1. Co₂PaUO₈ (I4̄m2): r2SCAN+U energy of formation -2.60 eV/atom
2. Zr₅PdZn₄ (P4/mmm): r2SCAN interband ε2 (0.5 eV) 49, interband ε2 (0.75 eV) 52, interband ε2 (1 eV) 39, interband ε2 (1.25 eV) 31, interband ε2 (1.5 eV) 26, interband ε2 (2 eV) 24
3. C2H10Li2N2O8S2 (C2/c): r2SCAN+rVV10 nearest neighbours (N–H) 1.03 Å, nearest neighbours (C–H) 1.09 Å, nearest neighbours (O–S) 1.46 Å, nearest neighbours (Li–O) 1.90 Å
4. V₆AlSn (Pm3̄): r2SCAN states at Fermi level with spin-orbit coupling 0.81 per eV per atom
5. La3ZnN (Pnma): r2SCAN+rVV10 reflectance (450 nm) 52 %, reflectance (550 nm) 57 %, reflectance (633 nm) 56 %, reflectance (650 nm) 56 %
6. MgPt₇Ge₂Bi₂ (I4/mmm): r2SCAN colour CIELAB (L*) 83, colour CIELAB (a*) 0.00, colour CIELAB (b*) -1, colour CIELAB (C*) 1
7. YSc₂GeC (P4/mmm): r2SCAN mean Bader charge (Y) 1.61 e, mean Bader charge (Sc) 1.52 e, mean Bader charge (Ge) -2.25 e, mean Bader charge (C) -2.39 e
8. Cs2VOF4·H2O (C2/c): r2SCAN+U mean Bader basin volume (Cs) 34.2 Å³, mean Bader basin volume (V) 7.1 Å³, mean Bader basin volume (O) 16.9 Å³, mean Bader basin volume (H) 1.5 Å³, mean Bader basin volume (F) 15.3 Å³